{"formula": "monoclinic germanium arsenide", "xc": "r²SCAN+rVV10", "magnetic moment [Bohr magnetons per atom]": 0.0}
{"formula": "Ag2MgSiSe3S", "sg": "Cm", "xc": "r²SCAN", "magnetic moment [Bohr magnetons per atom]": 0.0}
{"formula": "orthorhombic germanium telluride", "xc": "r²SCAN+rVV10", "magnetic moment [Bohr magnetons per atom]": 0.0}
{"formula": "AgPtO2", "sg": "P2/m", "xc": "r²SCANh", "magnetic moment [Bohr magnetons per atom]": 0.0}
{"formula": "Rb2(N3)Br", "sg": "P4/mbm", "xc": "r²SCAN+rVV10", "magnetic moment [Bohr magnetons per atom]": 0.0}
{"formula": "Mg2Cd3S5", "sg": "I-4m2", "xc": "r²SCAN+rVV10", "magnetic moment [Bohr magnetons per atom]": 0.0}
{"formula": "PtCr2O8", "sg": "C2/m", "xc": "r²SCAN+D4", "magnetic moment [Bohr magnetons per atom]": 0.0}
{"formula": "double perovskite La2CoIrO6", "xc": "r²SCAN", "magnetic moment [Bohr magnetons per atom]": 0.4}